Computed values

## SrAg$_{2}$IrF$_{8}$ (space group P2/m)
optPBE-vdW results
net spin moment: 0.1 μB per atom